{"compound": "Ac3I2O10", "space_group": "I4/mmm", "method": "DFT (r2SCAN)", "electrons per atom (filled shells, O 2p)": 4.8, "band centre from the Fermi level (filled shells, O 2p) [eV]": -3.49}
{"compound": "Sr3Ni4Ga2", "space_group": "C2/m", "method": "DFT (r2SCAN)", "mean Bader charge (Sr) [e]": 1.27, "mean Bader charge (Ni) [e]": -0.77, "mean Bader charge (Ga) [e]": -0.36}
{"compound": "Cr4ZnGeN2", "space_group": "P-6m2", "method": "DFT (r2SCAN)", "energy of formation [eV per atom]": -0.35}
{"compound": "ordered Ba0.5Sr1.5PdO2F2", "space_group": "P4mm", "method": "DFT (r2SCAN)", "states at the Fermi level per eV per atom of its element (Ba 5d)": 0.012, "states at the Fermi level per eV per atom of its element (Sr 4d)": 0.025, "states at the Fermi level per eV per atom of its element (Pd 4d)": 0.80, "states at the Fermi level per eV per atom of its element (O 2p)": 0.33, "states at the Fermi level per eV per atom of its element (F 2p)": 0.003}
{"compound": "La3Tl", "space_group": "Pm-3m", "method": "DFT (r2SCAN)", "absorption of a small sphere in water (400 to 700 nm) [μm²/μm³]": 19, "absorption of a small sphere in water (700 to 1350 nm) [μm²/μm³]": 3.9}
{"compound": "Mg4Ga2Bi", "space_group": "I-4m2", "method": "DFT (r2SCAN)", "reflectance (450 nm) [%]": 66, "reflectance (550 nm) [%]": 61, "reflectance (633 nm) [%]": 62, "reflectance (650 nm) [%]": 62}
{"compound": "Sr4SnTe5", "space_group": "I4", "method": "r²SCAN+rVV10", "distance to the next valence band [eV]": 0.80}
{"compound": "Cs2LiVF6", "space_group": "C2/m", "method": "r²SCAN+U", "hole mass (along c) [m_e]": 6.8}
{"compound": "Sr2MnO3S", "space_group": "P4/nmm", "method": "DFT (r2SCAN)", "calculated band gap [eV]": 0.00}
{"compound": "cobalt(III) phosphate (CoPO4)", "space_group": "Pca21", "method": "r²SCAN+U", "calculated least direct gap [eV]": 1.63}
{"compound": "Li2CuPuCl8", "space_group": "P-1", "method": "r²SCAN+rVV10", "volume [Å³ per atom]": 22.9}
{"compound": "Mg2MoNi9", "space_group": "R3m", "method": "DFT (r2SCAN)", "states at the Fermi level per eV per atom of its element (Mo 4d)": 0.45, "states at the Fermi level per eV per atom of its element (Ni 3d)": 0.70}
{"compound": "Na2Au2ThTe4", "space_group": "C2/m", "method": "r²SCAN+rVV10", "mean electron mass [electron masses]": 0.49}
{"compound": "CaAg5In", "space_group": "I-4m2", "method": "DFT (r2SCAN)", "field gradient Vzz (Ca) [×10²¹ V/m²]": -0.39, "field gradient's asymmetry (Ca)": 0.00, "quadrupole coupling size (Ca) [MHz]": 0.385, "highest NQR line (Ca) [MHz]": 0.082, "field gradient Vzz (In) [×10²¹ V/m²]": -3.50, "field gradient's asymmetry (In)": 0.00}
{"compound": "CsAuO", "space_group": "I4/mmm", "method": "r²SCAN+rVV10 shifted to the HSE06 gap", "refractive index at long wavelengths": 2.03, "electronic permittivity": 4.11, "refractive index at 589 nm": 2.11, "birefringence at long wavelengths": 0.166, "birefringence at 589 nm": 0.205, "onset of direct absorption at 1 per μm [eV]": 3.35}
{"compound": "Dy2GeI2", "space_group": "P-3m1", "method": "r²SCAN+rVV10", "hole mass (in the ab plane) [m_e]": 0.62, "hole mass (along c) [m_e]": 8.6}
{"compound": "Zr2GaN", "space_group": "P63/mmc", "method": "DFT (r2SCAN)", "mean Bader basin volume (Zr) [Å³]": 14.2, "mean Bader basin volume (Ga) [Å³]": 23.6, "mean Bader basin volume (N) [Å³]": 12.4}
{"compound": "Sc2HfN3", "space_group": "P-3m1", "method": "DFT (r2SCAN)", "unscreened plasma energy of free electrons [eV]": 5.36, "least unscreened plasma energy over polarisations [eV]": 4.58, "lowest plasmon [eV]": 2.09, "width of clear window above plasmon [eV]": 0.75, "plasmonic quality −ε1/ε2 at 633 nm": 2.4, "sunlight absorbed by an opaque piece [%]": 38}
{"compound": "La3Pd2Sn4", "space_group": "C2/m", "method": "DFT (r2SCAN)", "unscreened plasma energy of free electrons [eV]": 2.58, "least unscreened plasma energy over polarisations [eV]": 1.69, "lowest plasmon [eV]": 12.43, "sunlight absorbed by an opaque piece [%]": 50, "daylight through a 10 nm film [%]": 27, "width of hyperbolic range [eV]": 0.00}
{"compound": "CrFeZn2", "space_group": "P4mm", "method": "DFT (r2SCAN)", "mean Bader basin volume (Cr) [Å³]": 12.7, "mean Bader basin volume (Fe) [Å³]": 13.3, "mean Bader basin volume (Zn) [Å³]": 13.7}
{"compound": "Ba3Al2P4", "space_group": "Pnma", "method": "hybrid DFT (HSE06)", "calculated band gap [eV]": 2.00}
{"compound": "Cu3MnSe4", "space_group": "I-42m", "method": "DFT (r2SCAN)", "electrons per atom (filled shells, Cu 3d)": 9.6, "band centre from the Fermi level (filled shells, Cu 3d) [eV]": -2.35, "electrons per atom (filled shells, Mn 3d)": 5.4, "band centre from the Fermi level (filled shells, Mn 3d) [eV]": -2.81, "electrons per atom (filled shells, Se 4p)": 4.8, "band centre from the Fermi level (filled shells, Se 4p) [eV]": -3.09}
{"compound": "Sn2As2Te5", "space_group": "P-3m1", "method": "r²SCAN+rVV10", "energy above hull [meV/atom]": 34, "cohesive energy [eV/atom]": 2.94, "density [g/cm³]": 6.42, "formation energy with spin-orbit coupling [eV/atom]": -0.093}
{"compound": "Ba3Pb2PaO9", "space_group": "P-3m1", "method": "DFT (r2SCAN)", "electrons per atom (filled shells, Pa 6d)": 1.7, "band centre from the Fermi level (filled shells, Pa 6d) [eV]": -5.01, "electrons per atom (filled shells, Pa 5f)": 1.6, "band centre from the Fermi level (filled shells, Pa 5f) [eV]": -3.87, "electrons per atom (filled shells, O 2p)": 4.9, "band centre from the Fermi level (filled shells, O 2p) [eV]": -3.86}